wurtzite-derived magnesium germanium nitride, (010)-oriented surface, 16.6 Å thick by GGA-PBEsol => conduction band minimum below the vacuum level 3.27 eV
orthorhombic cadmium orthostannate, (010)-oriented surface, 14.9 Å thick by SevenNet-0 (machine-learned potential) => γ_surf 0.75 J m⁻²
Nb6InSn (No. 200) by RPBE (remark: doubtful) => DOS near EF (about ±0.4 eV) 1.193 states/eV per atom
SnGe (R-3m), (0001) surface, 14.1 Å film, hydrogen-capped by PET-OMat-S (machine-learned potential) => excess energy per unit surface area vs. the bulk and free H2 molecules 0.360 J m⁻²